{"compound": "Ba6In2NF", "space_group": "Fm-3m", "method": "r2SCAN+rVV10", "DOS(E_F) [per eV per atom]": 0.59}